Simulation summary

Within RPBE//rev-vdW-DF2, the reaction Ni(EtCp)2* → Ni(EtCp)* + (EtCp)* on Ni/Si-terminated NiSi(111) precovered with 3.9 I per nm² (1.54 nm² cell) (remark: the barrier may be too high, as the path starts above the reactants' lowest state; the reactant is unbound in this method, so this means little) is found to have an activation energy (Ea) relative to the adsorbed reactant state of 1.86 eV.
CH₃OH(ads) → CH₂OH(ads) + H(ads) on Ir(111) at a Cl precoverage of 7.8 nm⁻² (1.03 nm² surface supercell) was studied in rev-vdW-DF2 (remark: this method missed its lab check on clean surfaces' barriers; the layer rearranges into a higher form than its reference, and a lower one may exist; the barrier may be too high, as the path starts above the reactants' lowest state; the search may have missed a lower arrangement of the layer), where its activation energy (Ea) relative to the adsorbed reactant state equals 1.08 eV and its ETS − E(separately adsorbed products) equals 0.57 eV.
Mo((CH₃)₃CN)2(N(CH₃)₂)2* dissociating to Mo((CH₃)₃CN)2(N(CH₃)₂)* + N(CH₃)₂* on Mo(110) with θ(Si) = 11.4 nm⁻² (1.75 nm² surface supercell) was studied in optB88-vdW//rev-vdW-DF2 (remark: the same calculation in rev-vdW-DF2 missed its lab check on clean surfaces' barriers; the surface itself rearranges), where its activation energy (Ea) relative to the adsorbed reactant state equals 0.71 eV, its TS energy vs. gas-phase reactant equals -1.92 eV and its change in apparent activation energy relative to the clean surface, both measured from the gas phase equals 2.08 eV.
Within rev-vdW-DF2, Ru(trimethylenemethane)(CO)₃* → Ru(CO)₃* + trimethylenemethane* on Ru(101̄5) precovered with 11.8 H per nm² (1.69 nm² cell, tmm: trimethylenemethane) (remark: this method missed its lab check on clean surfaces' barriers; a ligand is bound by another atom than usual) is found to have an activation energy (Ea) relative to the adsorbed reactant state of 0.80 eV.
the reaction Rh(MeCp)(chd)* → Rh(cyclo[C(CH2)CHCHCHCH])(chd)* + H* on Rh(211) precovered with 1.7 (MeCp) per nm² (1.78 nm² cell, chd: 1,3-cyclohexadiene) was studied in RPBE//rev-vdW-DF2 (remark: an adsorbed state may be short-lived; the layer has a lower arrangement that the search missed; the reactant is unbound in this method, so this means little), where its activation energy (Ea) relative to the adsorbed reactant state equals 0.66 eV.
the reaction Al(CH3CH(CH2)CH3)3* → Al(CH3CH(CH2)CH3)2* + CH3CH(CH2)CH3* on Al/Ni-terminated NiAl(110) precovered with 1.2 iPr-amd per nm² (1.64 nm² cell, iPr-amd: N,N'-diisopropylacetamidinate) was studied in rev-vdW-DF2 (remark: this method missed its lab check on clean surfaces' barriers; it may split as it lands; getting through the layer probably has a higher barrier), where its activation energy (Ea) relative to the adsorbed reactant state equals 0.31 eV.
Ta(CH₃OH)(CH₃O)₂(NH₂)* decomposition to Ta(CH₃O)₂(NH₂)* and CH₃OH* over the N-terminated (101̄1) facet of epsilon-TaN was studied in RPBE//rev-vdW-DF2 (remark: the top lies below the separated reactants or products), where its activation energy (Ea) relative to the adsorbed reactant state equals -0.22 eV.
Within optB88-vdW//rev-vdW-DF2, CNH₂* dissociation into NH₂* and C* on the Al/Ru-terminated RuAl(110) surface (remark: the same calculation in rev-vdW-DF2 missed its lab check) is found to have an activation energy (Ea) relative to the adsorbed reactant state of 1.19 eV.
Within r²SCAN+rVV10//rev-vdW-DF2, *Hf(NH₃)Br₂ → *Hf(NH₂)Br₂ + *H on the Hf/N-terminated HfN(100) facet (remark: the same calculation in rev-vdW-DF2 missed its lab check; the barrier may be too low, as DFT didn't follow the whole path) is found to have an activation energy (Ea) relative to the adsorbed reactant state of 0.65 eV.
Within optB88-vdW//rev-vdW-DF2, the TiSi₂(131) surface step CH₃CHC(ad) → CH₂CHC(ad) + H(ad) (Strukturbericht C54, Si/Ti-terminated, cell edges a < b < c) (remark: the same calculation in rev-vdW-DF2 missed its lab check) is found to have an activation energy (Ea) relative to the adsorbed reactant state of 0.39 eV.
AlBr₂Cl* → AlBr₂* + Cl* over the clean Al-terminated D023-ZrAl₃(110) surface was studied in RPBE//rev-vdW-DF2, where its activation energy (Ea) relative to the adsorbed reactant state equals 0.09 eV and its TS energy vs. gas-phase reactant equals -1.34 eV.
the SiH₃SiH₂SiH₂–H bond-breaking step Si₃H₈* → SiH₃SiH₂SiH₂* + H* on Si-terminated NiSi₂(111) with 1.7 PF₃ nm⁻² preadsorbed (1.15 nm² surface supercell) was studied in optB88-vdW//rev-vdW-DF2 (remark: the same calculation in rev-vdW-DF2 missed its lab check on clean surfaces' barriers; only an estimate, as no saddle converged), where its activation energy (Ea) relative to the adsorbed reactant state equals 0.83 eV and its TS energy vs. gas-phase reactant equals 0.06 eV.
Within rev-vdW-DF2, bond scission in SiH₃CH₃* giving CH₃* and SiH₃* on the Si-terminated (101̄2) facet of NbSi₂ bearing 13.7 Si adatoms per nm² (1.53 nm² surface supercell) (remark: this method missed its lab check on clean surfaces' barriers; the layer has a lower arrangement that the search missed) is found to have an activation energy (Ea) relative to the adsorbed reactant state of 1.60 eV and a TS energy vs. gas-phase reactant of 1.22 eV.
the reaction Al(Me-amd)I* → AlI* + Me-amd* on Al/Cu-terminated η2-CuAl(001) (axes b < c < a) (Me-amd: N,N'-dimethylacetamidinate) was studied in RPBE//rev-vdW-DF2 (remark: the saddle has no imaginary mode on a rigid slab), where its activation energy (Ea) relative to the adsorbed reactant state equals 0.73 eV.
Si₂H₆* → SiH₃SiH₂* + H* on Br-precovered, Si-terminated Mo₃Si(110) (7.4 Br/nm²) (1.35 nm² surface supercell) was studied in optB88-vdW//rev-vdW-DF2 (remark: the same calculation in rev-vdW-DF2 missed its lab check on clean surfaces' barriers; the layer rearranges into a higher form than its reference, and a lower one may exist), where its activation energy (Ea) relative to the adsorbed reactant state equals 1.11 eV and its TS energy vs. gas-phase reactant equals 0.70 eV.
AlI₃(ads) → AlI₂(ads) + I(ads) on θ-CuAl₂(001) (Al termination, Cl precoverage 8.2 nm⁻²) (1.46 nm² surface supercell) was studied in rev-vdW-DF2 (remark: this method missed its lab check on clean surfaces' barriers; the surface itself rearranges; the layer rearranges into a higher form than its reference, and a lower one may exist), where its activation energy (Ea) relative to the adsorbed reactant state equals 0.92 eV.